DFT results

At the r²SCAN + one-dimensional multiphonon theory with HSE06 coupling level, Ag replacing Si (AgSi) in alpha-quartz silica in P3221 (N↑ − N↓ equivalent to 1 μB at q = -2 and 0 μB at q = -3, higher-lying local minimum at q = -2) (remark: an unsure charge correction; one vibration describes it poorly; the repulsion is overstated; such values missed their lab check badly, and real capture can be far faster) shows a direct multiphonon capture cross-section at 300 K (electron capture at charge -2) of 5e-23 cm².
At the r²SCAN + one-dimensional multiphonon theory with HSE06 coupling level, a C interstitial defect (C_i) in monoclinic zirconium dioxide (N↑ − N↓ equivalent to 0 μB at q = +4 and 1 μB at q = +3, higher-lying local minimum at q = +4) (remark: one charge is never the lowest (negative U); from an extrapolated curve; other routes probably dominate; near or past the s-wave limit, so it only shows fast capture; such values missed their lab check badly, and real capture can be far faster) shows a direct multiphonon capture cross-section at 300 K (electron capture at charge +4) of 8.7e-14 cm².
At the HSE06 + one-dimensional multiphonon theory level, the C-Au pair (C_i–Au_Si) in Si (silicon) (total spin moment of 1 μB in the 0 charge state and 0 μB in the -1 charge state) (remark: the spin is unsure; the same atoms are lower as another defect; may be a broken-symmetry spin state; from an extrapolated curve; other routes probably dominate; such values missed their lab check badly, and real capture can be far faster) shows a direct multiphonon capture cross-section at 300 K (electron capture at charge 0) of 1.7e-22 cm², a direct multiphonon capture cross-section at 450 K (electron capture at charge 0) of 4.8e-21 cm², a direct multiphonon capture coefficient at 300 K (electron capture at charge 0) of 3.6e-15 cm³/s and an activation energy of the capture cross-section near 300 K (electron capture at charge 0) of 0.21 eV.
At the r²SCAN + one-dimensional multiphonon theory with HSE06 coupling level, Li on Ga's site next to interstitial H in beta-Ga2O3 in C2/m (on the Ga site with 4 O neighbours at a mean 1.84 Å, net spin 2 μB at charge +1 and 1 μB at charge 0) (remark: the host also self-traps holes; from an extrapolated curve; such values missed their lab check badly, and real capture can be far faster) shows a direct multiphonon capture cross-section at 300 K (hole capture at charge 0) of 2.9e-16 cm².
According to r²SCAN + one-dimensional multiphonon theory with HSE06 coupling, the F-C pair (F_i–C_Si) in 4H-silicon carbide (hexagonal Si site, spin moment 0 μB in charge state +1 and 1 μB in charge state 0) (remark: one charge is never the lowest (negative U); other routes probably dominate; such values missed their lab check badly, and real capture can be far faster) has a direct multiphonon capture cross-section at 300 K (electron capture at charge +1) of 1.2e-15 cm² and a direct multiphonon capture cross-section at 300 K (hole capture at charge 0) of 9.1e-18 cm².
At the DD-r²SCAN + one-dimensional multiphonon theory with HSE06 coupling level, the H-O pair (H_i–O_N) in GaN (gallium nitride) (N↑ − N↓ equivalent to 1 μB at q = +1 and 0 μB at q = 0, higher-lying local minimum at q = 0) (remark: one charge is never the lowest (negative U); the pair isn't bound at some charges; near or past the s-wave limit, so it only shows fast capture; such values missed their lab check badly, and real capture can be far faster) shows a direct multiphonon capture cross-section at 300 K (electron capture at charge +1) of 1.1e-12 cm².
At the HISS + one-dimensional multiphonon theory with HSE06 coupling level, Mo replacing Al (MoAl) in AlN (aluminum nitride) (N↑ − N↓ equivalent to 3 μB at q = 0 and 4 μB at q = -1, higher-lying local minimum at q = 0) (remark: such values missed their lab check badly, and real capture can be far faster) shows a direct multiphonon capture cross-section at 300 K (electron capture at charge 0) of 1.3e-18 cm².
At the HISS + one-dimensional multiphonon theory with HSE06 coupling level, S replacing O (SO) in ordered Hf0.5Zr0.5O2 in Pc (O site, CN = 2 Hf + 1 Zr, ⟨d⟩ = 2.11 Å, M = 0 μB (q = +2) and 1 μB (q = +1), metastable geometry for q = +1) (remark: a lower electronic state was found; one charge is never the lowest (negative U); the carrier changes its orbital on the way; one vibration describes it poorly; the host also self-traps holes; such values missed their lab check badly, and real capture can be far faster) shows a direct multiphonon capture cross-section at 300 K (hole capture at charge +1) of 1e-16 cm².
At the HSE06 + one-dimensional multiphonon theory level, C replacing Al (CAl) in alpha-aluminum oxide (total spin moment of 1 μB in the 0 charge state and 0 μB in the -1 charge state) (remark: it has rearranged away from the named sites; depends on where the coupling is taken; such values missed their lab check badly, and real capture can be far faster) shows a direct multiphonon capture cross-section at 300 K (electron capture at charge 0) of 2e-14 cm², a direct multiphonon capture cross-section at 150 K (electron capture at charge 0) of 2.6e-14 cm², a direct multiphonon capture cross-section at 450 K (electron capture at charge 0) of 1.7e-14 cm², a direct multiphonon capture coefficient at 300 K (electron capture at charge 0) of 3.7e-07 cm³/s and an activation energy of the capture cross-section near 300 K (electron capture at charge 0) of -0.01 eV.
At the HISS + one-dimensional multiphonon theory with HSE06 coupling level, Hg replacing Sn (HgSn) in rutile tin dioxide in P42/mnm (total spin moment of 2 μB in the 0 charge state and 1 μB in the -1 charge state) (remark: from an extrapolated curve; depends on where the coupling is taken; such values missed their lab check badly, and real capture can be far faster) shows a direct multiphonon capture cross-section at 300 K (electron capture at charge 0) of 3.6e-19 cm².
At the HSE06 + one-dimensional multiphonon theory level, C on Si's site next to Ti on Si's site in beta-Si3N4 in P63/m (net spin 1 μB at charge -1 and 0 μB at charge -2, in a metastable form at charge -1) (remark: the spin is unsure; a lower electronic state was found; from an extrapolated curve; other routes probably dominate; such values missed their lab check badly, and real capture can be far faster) shows a direct multiphonon capture cross-section at 300 K (hole capture at charge -2) of 1.4e-20 cm², a direct multiphonon capture cross-section at 150 K (hole capture at charge -2) of 1.5e-20 cm², a direct multiphonon capture cross-section at 450 K (hole capture at charge -2) of 2.5e-20 cm², a direct multiphonon capture coefficient at 300 K (hole capture at charge -2) of 1.6e-13 cm³/s and an activation energy of the capture cross-section near 300 K (hole capture at charge -2) of 0.02 eV.